Simulation summary

[PBEsol + Landauer transport] Zn on the Al site at the Σ5 (310)[001] symmetric tilt grain boundary of L1_2 Al₃Sc, solute coverage of 1.89 nm⁻² (remark: the same calculation in r2SCAN missed its lab check on pure metals' clean boundaries; may not be converged): RA_doped − RA_clean = 0.060 fΩ m², areal resistance = 1.82 fΩ m², ⟨R⟩, average electron reflection probability = 51.3 %, conductance per area from the Landauer formula = 0.2828 ×10¹⁵ S/m²
[HSE06 + a hydrogenic model with r2SCAN's band mass] zinc blende CdTe, interstitial Cu (remark: a lower state may be missing; spin-orbit coupling matters here, and is left out; less sure for a partly filled d or f shell; this method missed its lab check): (+1/0) defect level above the top of the valence band = 1.56 eV, donor ionization energy (+1/0) = 0.01 eV
[optB88-vdW//rev-vdW-DF2] SiHCl₃* → SiHCl₂* + Cl* step on Si-terminated Mo₃Si(110) at a CO precoverage of 3.0 nm⁻², cell cross-section 1.35 nm^2 (remark: not checked against measurements): reaction energy at infinite separation of the adsorbed species = -0.80 eV
[HSE06 hybrid DFT] In_Si near the a-SiO₂/a-InGaZnO₄ interface, distance to interface 1 = 5.5 Å, in a-SiO₂, O coordination number 4 (remark: one site in one model; involves a charge at which the stack's own anions bond to each other; this method missed its lab check; includes rebonding): 1D configuration coordinate offset ΔQ, charge states +1/0 = 8.3 amu^½ Å
[rev-vdW-DF2] reaction SiH2Cl2* → SiH2Cl* + Cl* on Si-terminated MnP-type RhSi(011) (axes b < a < c) precovered with 8.8 Cl per nm², cell cross-section 1.58 nm^2 (remark: not checked against measurements; the layer rearranges into a higher form than its reference, and a lower one may exist; an adsorbed state may be short-lived): reaction energy at infinite separation of the adsorbed species = -0.07 eV
[HSE06 on r2SCAN geometries] Zr_i in amorphous InGaZnO₄, +4 charge state, Fermi level at the middle of the gap, averaged over supercells using the most stable site in each (remark: not checked against measurements; a learned potential made the glass): E_sol (ref. free Zr atom) = -15.36 eV
[GGA-PBEsol] H solute diffusion along the fcc-Ir Σ7 (321)/[1̄11] symmetric tilt GB (remark: the same calculation in r2SCAN missed its lab check): activation energy for diffusion along [1̄11] (including any defect formation energy) = 0.25 eV, activation energy for diffusion along [14̄5] (including any defect formation energy) = 0.43 eV, activation energy in the easiest direction minus the bulk value = -0.18 eV, difference between grain-boundary and bulk activation energies plus segregation energy (lowest-barrier direction) = -0.89 eV
[HSE06 hybrid DFT] c-Si, substitutional Au neighboring interstitial Fe, most stable configuration of each charge state (remark: the spin is unsure): (+1/0) defect level above the top of the valence band = 0.41 eV, pressure coefficient of ε(+1/0) − E_V = -1 meV/GPa, shift per unit pressure of the (+1/0) trap depth measured from the conduction band edge, E_C − E_T = -16 meV/GPa
[r2SCAN meta-GGA] a-InZnO (In:Zn = 1:3), Zn atom (bonded to 4 O; 3.35 Å from the defect) at interstitial H (charge -1; as a hydroxyl; nearest metals Zn at 2.2 Å, Zn at 2.4 Å, Zn at 2.5 Å, Zn at 2.5 Å and Zn at 2.6 Å) (remark: not checked against measurements; a learned potential made the glass; it may ionize in a larger cell; metals trap two of the electrons, and in HSE06 such forms are almost never as stable as charge +1; without the cell's charged background, about 0.2 eV higher per unit of positive charge; with the core hole its sign may differ): Zn 1s binding energy shift in the initial-state approximation, relative to the Zn mean in the pristine film = 0.03 eV, initial-state Zn 1s core-level binding energy shift relative to the same atom in the defect-free structure = 0.05 eV
[rev-vdW-DF2] the reaction Ni(dmap)2* → Ni(CH3N(CH3)CH2C(CH3)O)(dmap)* + H* on Al/Ni-terminated NiAl(110) precovered with 1.2 dmap per nm², 1.64 nm² cell, dmap: 1-dimethylamino-2-propoxide (remark: this method missed its lab check on clean surfaces' barriers; the layer has a lower arrangement that the search missed; the search may have missed a lower arrangement of the layer; any barrier to entering the layer is left out): apparent activation barrier, referenced to the gas-phase reactant = -0.18 eV
[HSE06 hybrid DFT] cuprite Cu₂O, Cl at the O position neighboring a vacancy on the Cu sublattice, most stable configuration of each charge state (remark: the supercell may bias an open shell's anisotropy; not checked against measurements): lowest of the three principal elastic dipole components, charge -1, Fermi level pinned to the VBM (positive = lattice dilation) = -4.5 eV, intermediate principal value of the force dipole tensor (elastic dipole, positive for dilation of the crystal) in the -1 charge state, E_F at the valence band top = -4.4 eV, largest principal elastic dipole component, q = -1, Fermi level referenced to and set at the VBM (positive sign for lattice dilation) = -1.2 eV
[HSE06 hybrid DFT] O vacancy close to the interface of polar 4H-SiC surfaces with nitrided SiO₂, 0.6 Å into the amorphous SiO2 from interface 2, the C face, (000-1), of 4H-SiC against nitrided SiO2, total charge 0, reaction: Si-C + H2 → Si-H + H-C (remark: one path at one site in one model; the reactants have a lower arrangement; not checked against measurements): barrier for the forward reaction = 1.92 eV, reaction energy (negative = exothermic) = -0.61 eV
[r2SCAN with HSE06 band edges] GaAl3P4 (P-43m), N on P's site, an ordered alloy, with the pure elements as reservoirs (remark: not checked against measurements): E_form (E_F at midgap) = 0.24 eV, stable charge state q at midgap E_F = 0.00 e
[PBEsol ΔSCF on r2SCAN+rVV10 geometries] bare (111)-oriented aluminum surface, Mo atom (bonded to 6 F) of intact adsorbed MoF6, at a coverage of 0.91/nm² (remark: not checked against measurements; at best metastable, as a reacted form is lower; about the mean of a spin-split line; less sure for a transition metal in a compound): work-function-corrected Mo 3d5/2 binding energy shift vs. Mo with 6 bonded F neighbours in MoF₆ vapour (Φ of the adsorbate-free surface added) = -9.47 eV
[binary-encounter-Bethe (BEB) theory on G0W0 levels//ωB97X-D3(BJ)] gaseous Ni(CO)2(SMe2), name: dicarbonyl(dimethyl sulfide)nickel (remark: not checked against measurements): total electron-impact ionization cross section at 50 eV = 18.6 Å², total electron-impact ionization cross section at 70 eV = 20.3 Å², total electron-impact ionization cross section at 100 eV = 20.5 Å², total electron-impact ionization cross section at 200 eV = 17.6 Å², total electron-impact ionization cross section at 500 eV = 11.2 Å², total electron-impact ionization cross section at 1000 eV = 7.02 Å²
[r2SCAN meta-GGA] interstitial H in amorphous In-Ti oxide (In:Ti = 5:1), 155-atom sample no. 1, Fermi level at the conduction band minimum, against ½H2 (remark: a learned potential made the glass; the activation energy is too high, to judge by measurements on In-Ga-Zn oxides): ΔE_f(min) + ΔE_m(long-range) for charge state +1 = -0.01 eV
[GGA-PBEsol] Co (P6₃/mmc), stretched along [0001] with all other stress components relaxed to a constant 8 GPa hydrostatic pressure, stress and strain in excess of their hydrostatic values: dilatation at 1% applied strain in tension = 0.6 %, dilatation at 2.5% applied strain in tension = 1.4 %, dilatation at 5% applied strain in tension = 3.0 %, dilatation at 7.5% applied strain in tension = 4.6 %, dilatation at 10% applied strain in tension = 6.2 %
[r2SCAN with HSE06 band edges] rhombohedral YOF (R-3m), Se on F's site, in the growth that favours it most, with chemical potentials relative to the elements of 0 eV for Se and -4.08 eV for F (remark: not checked against measurements): defect formation energy ΔH_D,q (q = +2, E_F = E_V) = 0.38 eV, defect formation energy ΔH_D,q (q = +1, E_F = E_V) = 2.02 eV, defect formation energy ΔH_D,q (q = 0, E_F = E_V) = 4.66 eV, defect formation energy ΔH_D,q (q = -1, E_F = E_V) = 7.13 eV, E_form (E_F at midgap) = 3.81 eV
[harmonic transition-state theory on optB88-vdW//rev-vdW-DF2] the reaction Ni(Cp)* → Ni* + (Cp)* on Al-terminated Ni2Al3(10-11) (remark: the same calculation in rev-vdW-DF2 missed its lab check on barriers; a much lower path may exist): 200 °C forward rate constant, log10(k/s⁻¹) = -1.5, 300 °C forward rate constant, log10(k/s⁻¹) = 0.8, 400 °C forward rate constant, log10(k/s⁻¹) = 2.5, log10 of the reverse reaction rate per site in s⁻¹ at unit coverages and 300 °C = 6.4
[PBEsol on r2SCAN geometries] NbSi₂ (P6₂22), Co diffusion by exchange with a vacancy, substitutional on the Nb site, paired with a Nb vacancy, chemical potentials limited by the elemental phases or spontaneous vacancy formation, competing compounds neglected (remark: the same calculation in r2SCAN missed its lab check; an upper bound; diffusion in real samples may be far faster): E_a for diffusion, equilibrium c_v, Nb-rich = 8.30 eV, E_a for diffusion, equilibrium c_v, Si-rich = 6.32 eV
[r2SCAN meta-GGA] amorphous In-Zn oxide (In:Zn = 1:5), O atom (bonded to 1 In and 3 Zn; 3.58 Å from the defect) at two interstitial H from a split H2 (charge 0; as one H on metal and a hydroxyl; the metals nearest to either H are Zn at 1.7 Å, Zn at 1.7 Å, Zn at 2.3 Å, Zn at 2.4 Å and Zn at 2.6 Å) (remark: not checked against measurements; a learned potential made the glass; with the core hole its sign may differ): O 1s binding energy shift in the initial-state approximation, relative to the O mean in the pristine film = -0.39 eV, initial-state O 1s core-level binding energy shift relative to the same atom in the defect-free structure = 0.04 eV
[optB88-vdW//rev-vdW-DF2] reaction AlH3(N(CH3)3)* → AlH3* + N(CH3)3* on Al/Rh-terminated RhAl(110) precovered with 15.8 Rh per nm², cell cross-section 1.01 nm^2 (remark: the same calculation in rev-vdW-DF2 missed its lab check on clean surfaces' barriers; only an estimate, as no saddle converged; the clean surface's value is doubtful): coverage-induced shift of the transition-state energy from its clean-surface value, both relative to the gas phase = 0.33 eV
[r2SCAN+rVV10] α-cristobalite SiO₂(101) surface with 4.9 single silanol groups per nm², band of the Si-O stretch of OH bonded to Si (mixed with the motion of the slab's own bonds; bend of OH bonded to Si; 5 modes per cell) at the reacting site before the step Ta-O-H* + HfCl4 → Ta-O-HfCl3* + HCl (earlier: TaCl5 binds at O-H and loses Cl as HCl, then H2O replaces the grafted group's Cl with OH, releasing HCl (four times)), supercell cross-section 1.6 nm² (remark: such values missed their lab check in r2SCAN+rVV10): intensity-weighted average harmonic wavenumber = 945 cm^-1, harmonic frequency with H replaced by D = 936 cm^-1
[r2SCAN+rVV10] α-Al₂O₃ (0001) (hydroxylated, bridging OH: 15.3 nm⁻²), N atom (in a molecule with no bond to the surface; bonded to 2 C and Ta; N-C 1.44 to 1.45 Å, N-Ta 2.03 Å; one of 4 alike) of intact adsorbed Ta(NMe2)5, at a coverage of 0.73/nm²: height above the topmost non-hydrogen atom of the adsorbate-free surface = 4.1 angstrom
[r2SCAN+rVV10] CdMg₃Te₄ (P4̄3m), C at the Mg position, atomically ordered alloy: unpaired electron count at charge +2 = 0.0, unpaired electron count at charge +1 = 1, unpaired electron count at charge 0 = 0.0, unpaired electron count at charge -1 = 1, unpaired electron count at charge -2 = 0.0, unpaired electron count at charge -3 = 1
[DD-PBE0 on HSE06 geometries] wurtzite GaN (P6₃mc), F at the N position neighboring Zn at the Ga position, charge 0, spin 1/2, about C1 symmetry, nucleus: Zn with 3 N at 1.96 to 1.98 Å and 1 F at 2.20 Å, part of the defect, 3.43 Å from the atom with the most spin (remark: this charge is never the stable one): zinc-67 nuclear quadrupole coupling constant (NQCC) = 53.8 MHz, integrated spin magnetization in the atom's Voronoi volume = 0.026 electrons
[r2SCAN+rVV10] ferroelectric Pca2_1 ZrO₂(001) film sandwiched between W(110) electrodes under short-circuit conditions, 8 cation planes thick, bcc W strained to fit the film, abrupt single-domain model, polarization counted from cubic fluorite, with 1/2 O removed and 1/2 N added for each outermost cation at its top interface, polarized away from the top interface (remark: not checked against measurements): E_⊥ in the film (normal to the film plane, negative if opposing P) = 2.5 MV/cm
[r2SCAN meta-GGA] rhombohedral AlLaO₃, N at the O position neighboring interstitial H, most stable configuration of each charge state (remark: rough, as the host's stress is far from linear; the pair may not be bound; not checked against measurements): trace of the relaxation volume tensor for q = -2, E_F at the VBM = 9.6 Å3, Ω_rel for q = -2 with E_F at the conduction-band minimum = 11.5 Å3, strain derivative of the defect formation energy, dE_f/dε, for biaxial tension in the (001) plane, q = -2, E_F at the VBM = -103 meV/%, dE_f/dε for uniaxial stress ∥ [100] (ε > 0 in tension, q = -2, E_F = E_VBM, min. over orientations) = -117 meV/%, maximum strain derivative of the defect formation energy over orientations, uniaxial tension along [100], charge state -2, Fermi level at the VBM = 35 meV/%
[HISS] V_O with added H near the a-ZrO₂/a-Al₂O₃ interface, 5.2 angstroms inside the Al₂O₃ (amorphous) from interface 1 (remark: one site in one model; a nearby site is lower; a lower state of another sort isn't counted; a lower structure may be missing; the passivant doesn't stay bonded at the defect; not checked against measurements): H binding energy at fixed charge state q = +2 (free-atom reference, positive = bound) = 2.07 eV
[rev-vdW-DF2] reaction Ti(N(CH3)2)4* → Ti(N(CH3)2)3* + N(CH3)2* on Si/Ti-terminated C54-TiSi2(131) (axes a < b < c) (remark: this method missed its lab check; no saddle, as the path falls straight to the products): proposed-path barrier height above the adsorbed initial state = 0.12 eV, E_max of the proposed path vs. gas-phase reactant = -2.72 eV
[PBE0-D3(BJ)//ωB97X-D3(BJ)] gas-phase dissociative ionization e⁻ + Sn(MeCp)2 → Sn(MeCp) + MeCp⁺ + 2 e⁻ (remark: not checked against measurements; a ground state's spin is unsure): minimum energy thermochemically required for the reaction at 0 K = 10.53 eV
[r2SCAN+rVV10] Si₂Cl₆ on amorphous HfO₂ with fluorine at 6.7 per nm², coverage 0.84 per nm², reacted: split into Si2FCl5 (with F from the surface, on Hf) and Cl (on Hf), 1 Si-Cl bond opened (remark: not checked against measurements; one small patch, and a learned potential made the glass; the surface is metastable, as it has a lower form; other products may be lower): adsorption energy of the reacted state relative to the gas-phase molecule (negative if exothermic) = -1.21 eV